Calculated properties

formula; space group; case; theory; remark; result
Br-terminated Ge(100)-(2×1), one Br per dimer atom; -; etch step (*Ge)2(*GeBr)GeBr + F(g) → (*Ge)2GeBrF + *GeBr• (F• breaking the Ge-Ge dimer bond), periodic surface cell, 1.28 nm² in area; r2SCAN+rVV10; -; difference in zero-point vibrational energy between the product and the separated reactants 0.05 eV
a-Ga-Zn-O (cation ratio Ga:Zn = 2:1); -; Ga atom (bonded to 4 O at 1.83 to 1.89 Å) (the lower in coupling of 2 such), defect-free, melt-quenched sample 3; LAK on r2SCAN geometries; "such values missed their lab check; a learned potential made the glass; the sign means little, as η is near 1"; nuclear quadrupole coupling constant C_Q of ⁷¹Ga -12.9 MHz
a single H adatom on bare InP(110); -; -; DFT (PBEsol); the same calculation in r2SCAN+rVV10 missed its lab check on barriers; "hopping diffusion barrier E_hop along the lowest-barrier direction 1.202 eV; second-lowest directional hopping barrier for surface diffusion 1.297 eV"
second transition state of HF₂⁻-induced Si-Si bond cleavage in the Si cluster model SiH₂(SiH₃)-SiH₃ in aqueous solution; -; "4 further explicit waters, etchant at 1 mol/L, associative path; at this point: Si-Si breaks and 2 H transfers"; ωB97M-V/SMD//B3LYP-D4; -; "Wiberg bond index of the Si–Si bond to the leaving group 0.09; net atomic charge of the silicon centre from intrinsic atomic orbitals 0.88 e; leaving-silicon IAO charge -0.08 e"
the reactant complex of the gas-phase silylation Hf(N(CH3)2)4 + SiH2Cl2 → Hf(N(CH3)2)3(SiHCl2) + HN(CH3)2; -; singlet; ωB97M-V//ωB97X-D3(BJ); not checked against measurements; enthalpy relative to the separated reactants at 298 K -56.3 kJ/mol
P at the Σ9 symmetric tilt GB in bcc W with boundary plane (114) and tilt axis [11̄0]; -; interstitial segregant, 4.69 atoms/nm² of boundary; PBEsol + Landauer transport; "the same calculation in r2SCAN missed its lab check on pure metals' clean boundaries; the solute changed the boundary's structure; may not be converged"; "solute contribution to the specific grain boundary resistance 0.53 fΩ m²; areal resistance 1.75 fΩ m²; mean electron reflection probability 62.5 %; Landauer conductance per unit area 0.3566 ×10¹⁵ S/m²"
the aqueous cleavage of the Si-Si bond of SiH2F-SiH3 (a cluster model of silicon) by OH⁻; -; 3 further explicit waters, etchant at 1 mol/L, associative path; DLPNO-CCSD(T)/CBS//B3LYP-D4 plus ωB97M-V/SMD solvation; "this method missed its lab check; the change with temperature is unreliable; rough, as its top isn't a saddle"; log10 of the per-bond transition state theory rate in s⁻¹ at 80 °C in 1 M etchant 6.5
ligand detachment from adsorbed Ir(cyclo[CCHCHCHCH])(cod) to form Ir(cod)* and cyclo[CCHCHCHCH]* on Ir(100); -; cod: 1,5-cyclooctadiene; harmonic transition-state theory on RPBE//rev-vdW-DF2; only an estimate, as no saddle converged; log10 of the site-normalized backward rate constant in s⁻¹ at unit coverages, 300 °C 9.9
Cl_O in amorphous In-Ga-Zn-O (In:Ga:Zn = 1:3:2); -; on O site, pre-defect bond distances 1.82 Å to Ga and 1.99/2.00/2.02 Å to Zn; HSE06 hybrid DFT; "a learned potential made the glass; not checked against measurements; one site in one model; one of its charges may have a lower form; includes a lasting rearrangement of the glass"; (+1/-1) transition level below the conduction band -0.28 eV
hafnium zirconate; Pc; complex of nitrogen replacing oxygen and tantalum replacing hafnium, polar orthorhombic phase, Hf and Zr in alternate (001) planes, charge +1, spin 1/2, on the O site with 2 Hf and 1 Zr at a mean 2.11 Å, about C1 symmetry, nucleus: Zr with 6 O at 2.03 to 2.26 Å and 1 N at 2.28 Å, 2.28 Å from the atom with the most spin; PBEsol on HSE06 geometries; "hardly checked against measurements for such a metal; this charge is never the stable one; the isotropic part lacks core polarization"; ⁹¹Zr dipolar hyperfine term T (A∥ = a_iso + 2T) -0.41 MHz
the reaction AlHI2* → AlHI* + I* on Al/Cu-terminated θ-CuAl2(101); -; -; r2SCAN+rVV10//rev-vdW-DF2; the same calculation in rev-vdW-DF2 missed its lab check; "activation energy from the adsorbed reactant 0.00 eV; transition-state energy relative to the gas-phase reactant -2.02 eV"
silanol-terminated SiO₂ (α-cristobalite, (101) face) with 4.9 single ≡Si–OH sites per nm²; -; "Ta atom (in C6H18N3Ta; bonded to 3 N, and to O of the surface) of the adsorbed product of the step O-Ta(NMe2)4* + H → O-Ta(NMe2)3* + HNMe2 (earlier: Ta(NMe2)5 binds at O-H and loses NMe2 as HNMe2), at a coverage of 0.61/nm²"; r2SCAN+rVV10; the product may have lower forms; "shortest Ta-N bond distance 1.97 angstrom; length of the longest tantalum–nitrogen bond 2.04 angstrom; Ta(adsorbate)-O(surface) bond distance 1.93 angstrom; height h above the top non-H atom of the adsorbate-free slab 1.8 angstrom"
clean TiN(100); -; one impact of a neutral 50 eV Ar atom, incident at 75° from the normal, on a line that passes 1.24 Å from N at the top and 1.97 Å from Ti 0.2 Å below the top, slab at 0 K; r2SCAN molecular dynamics; "not checked against measurements; one trajectory, not a mean"; "kinetic energy Ek of Ar after scattering from the surface 43.74 eV; Ar energy retention on reflection 87.5 %; angle of reflection θr of Ar relative to the normal 75 deg; change in flight direction of the Ar projectile on reflection 30 deg"
orthorhombic (Pca2_1) Hf₀.₅Zr₀.₅O₂(001) ferroelectric capacitor with Mo(110) electrodes at zero bias; -; 8 cation planes thick, ordered alloy, bcc Mo strained to fit the film, abrupt single-domain model, polarization counted from cubic fluorite, with Ta in place of all the outermost cations and 1/2 O added for each outermost cation at its top interface, polarized toward the top interface; PBEsol on r2SCAN+rVV10 geometries; the same calculation in HSE06 missed its lab check; Schottky barrier for electrons ΦBn (P toward the contact) 1.14 eV
P-3m1 hexagonal La₂O₃ (0001) film, free-standing, 4 cation layers; -; indexed with a = 3.9 Å, b = 3.9 Å, c = 6.1 Å, (2×2) slab, each surface with 3 adsorbed NH₃ per 53 Å²; LDA on r2SCAN+rVV10 geometries; not checked against measurements; "specific surface energy (mean of both faces, relative to the crystal and free NH3 at 0 K) 0.23 J/m2; ΔE relative to bulk P-3m1 hexagonal phase and free NH₃ (0 K) 97.1 meV per cation; integral adsorption energy per NH₃, starting from the uncovered film (negative for exothermic uptake) -0.815 eV"
neutral complex [Ce(C₂H₄NO₂)₃(H₂O)₃] in water; -; "tricapped trigonal prismatic, doublet, ligand bound by 3 amine N and 3 carboxyl O; ligand, in any protonation state: glycinate"; B3LYP-D4/C-PCM with 12 explicit outer waters; -; "average distance from cerium to the coordinated carboxyl oxygen 2.518 angstrom; mean length of the Ce–N bonds to the ligand's amine donors 2.696 angstrom; mean Ce–O(H2O) bond length 2.663 angstrom; number of hydrogen bonds donated to outer-sphere water molecules 7; H-bond count with outer waters (solute as acceptor) 10"
a-In-Ga-O (cation ratio In:Ga = 2:1); -; O atom (bonded to 4 In at 2.08 to 2.22 Å), defect-free, melt-quenched sample 6; r2SCAN with semicore states; "such values missed their lab check; a learned potential made the glass; the sign means little, as η is near 1"; ¹⁷O quadrupole coupling constant (C_Q) -1.80 MHz
tantalum heminitride; P3̄m1; free-standing wire, 1.08 nm across and running along [21̄1̄0],, 21 atoms/cell, cell formula Ta₁₄N₇; PBEsol on rescaled r2SCAN geometries; this method missed its lab check on elements' work functions; Φ 4.25 eV
h-BN monolayer (free-standing) with a divacancy, plus one Si atom; -; at the top of the permeation barrier; r2SCAN+rVV10; -; "energy cost of deforming the sheet 1.41 eV; total spin moment Ms 0.00 μ_B"
pristine TiC(100); -; ordered monolayer of the carboxylic acid C5H10O2 (R-COOH → RCOO* + ½ H2, R = butyl), packing density 3.57 molecules/nm², 1 per supercell; BEEF-vdW on rev-vdW-DF2 geometries; "this kind of calculation missed its lab check; such changes were mostly too negative"; change in work function after coating (Δφ) -0.19 eV
Nb substituting for one Co atom 1.9 Å beneath the (0001) surface of ferromagnetic Co; -; -; rev-vdW-DF2; this method missed its lab check on pure metals; "ΔE for host + Nb(s) → host with Nb replacing one Co + Co(s, ferromagnetic) 0.12 eV; E_segr from a like site at 4.0 Å depth to this site (negative if exothermic) -0.06 eV"
beta-gallia; -; complex of indium replacing gallium and zirconium replacing gallium, charge +1, on the Ga site with 6 O at 1.94 to 2.07 Å, atom: Zr with 6 O at 2.02 to 2.19 Å, part of the defect; HSE06 ΔSCF on r2SCAN geometries; such values missed their lab check, which had only other elements; Zr 3d BE shift referenced to the zirconium-on-gallium defect with charge +1 0.01 eV
Al₂O₃ on (001) silicon; -; "O vacancy (charge +2; 6.7 Å into the amorphous Al2O3 from the interface; nearest its centre are Al at 2.2 Å, O at 2.3 Å and O at 2.5 Å) in a stack"; PBEsol on HSE06 geometries; "atoms' shifts narrowly missed their lab check; one small model of the interface; includes a wider rearrangement of the stack; atoms move off their sites"; "initial-state O 1s core-level shift (CLS) in binding energy due to the defect for a single atom at 3.1 Å from its centre (higher in value of 2 inequivalent sites there) 0.70 eV; defect-induced initial-state Al 2p CLS of a single atom at 3.1 Å from the centre of the defect 0.94 eV; defect-induced initial-state Al 2p CLS of a single atom at 3.2 Å from the centre of the defect 1.24 eV; defect-induced ΔEB(Al 2p) (initial state, averaged over 2 atoms 3.4 Å from the defect center) 0.49 eV"
aqueous cleavage of the Hf-O bond of Hf(OH)₃-OTi(OH)₃ (a cluster model of doped or mixed HfO₂) by H₃PO₄; -; with 3 extra explicit water molecules and 1 M etchant, route where the new group first attaches to the metal; LC-ωPBE-D3(BJ)/SMD//B3LYP-D4; "this method missed its lab check; includes the metal's uptake of water; the metal may hold too few waters; forms with a further bridge, which can be much lower, were left out"; "Gibbs free energy of the first transition state (Hf-O bond formation) relative to the separated reactants at 25 °C -41.9 kJ/mol; Gibbs free energy of the second transition state (H transfer) relative to the separated reactants at 25 °C -68.0 kJ/mol; relative Gibbs energy ΔG of INT2 (bond uncleaved, incoming non-water group bound to the metal, 25 °C, separated reactants as zero) -103.1 kJ/mol; Gibbs free energy of TS3 (Hf-O bond cleavage) relative to the separated reactants at 25 °C -43.3 kJ/mol"